Computed values

Task: estimate the SevenNet-l3i5 (machine-learned potential) result for a neutral As interstitial in ordered In$_{0.5}$Ga$_{0.5}$As in R3 (32-atom supercell, referenced to the pure elements).
Answer: E$_{form}$ 1.59 eV

Task: estimate the DFT (r2SCAN) result for neutral antisite Ga on the Sc sublattice in ScV$_{2}$Ga$_{4}$ in I4/mmm (cell size N$_{atoms}$ = 28).
Answer: near-Fermi-level density of states (DOS, window half-width ≈ 0.4 eV) 0.529 states/eV per atom

Q: What does hybrid DFT (HSE06) give for Ga$_{3}$AlIn$_{2}$Sb$_{3}$As$_{3}$ in P1?
A: The computed band gap E$_{g}$ is 0.47 eV.

Task: estimate the r²SCAN+SOC result for Pb substituting for Zn in chalcopyrite-type ZnGeP$_{2}$ (1-in-8 replacement).
Answer: computed largest E$_{g}$ near the Fermi energy 0.263 eV and computed energy gap between occupied and unoccupied states 0.000 eV
In experiments on undoped ZnGeP2 (I-42d), the band gap is 2.2 eV.

Q: What does DFT (r2SCAN) give for a (11-20)-oriented surface of RbHgBiBr$_{6}$ in P312 (11.0 Å thick layer)?
A: The valence band maximum below the vacuum level is 6.99 eV.

Task: estimate the hybrid DFT (HSE06) result for a (001)-oriented surface of BaIrP in Cmce (7.7 Å thick layer).
Answer: electron affinity χ 3.65 eV

Q: What does PBE0 give for ZrVO$_{4}$ in P2/c (remark: doubtful)?
A: The computed largest E$_{g}$ near the Fermi energy is 3.150 eV.

Task: estimate the DFT (r2SCAN) result for In substituting for Si in L21 MnFe$_{2}$Si (1-in-8 replacement) (remark: doubtful: the run may have ended in a false, metastable or unconverged electronic or spin state).
Answer: near-Fermi-level density of states (DOS, window half-width ≈ 0.4 eV) 0.929 states/eV per atom, spin polarization around the Fermi energy -29.44 %, total spin magnetic moment of the cell 49.59 μ_B and maximum site-projected spin moment 2.685 μ_B

Task: estimate the hybrid DFT (HSE06) result for the (010) surface of Ta3MoAs3P in Cm (6.7 Å film).
Answer: computed band gap E$_{g}$ 0.00 eV

Task: estimate the DFT (r2SCAN) result for a neutral Ni-on-Y antisite (14-fold site) in Y5Ni2Bi in Fmmm (32-atom cell, from the pure elements).
Answer: E$_{form}$ 0.31 eV

Q: What does WC give for Bi substituting for Fe in Ba2FeWO6 in Fm-3m (1 in 4)?
A: The near-Fermi-level density of states (DOS, window half-width ≈ 0.4 eV) is 0.239 states/eV per atom, the spin polarization around the Fermi energy is -97.78 %, the total spin magnetic moment of the cell is 11 μ_B and the maximum site-projected spin moment is 3.597 μ_B.

Q: What does DD-RSH-CAM give for a neutral S interstitial in K$_{2}$HSBr in P2$_{1}$/m (cell size N$_{atoms}$ = 40)?
A: The computed largest E$_{g}$ near the Fermi energy is 5.795 eV and the computed energy gap between occupied and unoccupied states is 5.795 eV.

Task: estimate the DFT (PBEsol) result for Ge$_{5}$Si in P31m.
Answer: Voigt–Reuss–Hill shear modulus 49.32 GPa, Hill-averaged Young's modulus 120.5 GPa, C11 144.0 GPa, C12 40.56 GPa and C13 28.34 GPa

Task: estimate the HSE06+D3(BJ) result for Se substituting for I in ZrIBr$_{2}$ in Amm2 (1-in-8 replacement).
Answer: computed largest E$_{g}$ near the Fermi energy 0.497 eV and computed energy gap between occupied and unoccupied states 0.000 eV

Q: What does DFT-LDA give for a neutral As monovacancy (site 1 of 4) in In$_{6}$AlAs$_{4}$Sb$_{3}$ in R3m (42-atom supercell, referenced to the pure elements) (remark: doubtful: it includes the strain energy of another functional's geometry)?
A: The E$_{form}$ is 2.36 eV.

Task: estimate the DFT (PBEsol) result for CoCu3Al in I4mm.
Answer: total magnetic moment per atom 0.32 μ_B/atom